DFT results

| compound | space group | system | theory | remark | surface energy [J/m2] |
|---|---|---|---|---|---|
| (100) orthorhombic NiGe surface | Pnma | 10.8 Å slab | PBEsol | doubtful: it includes the strain energy of another functional's geometry | 2.07 |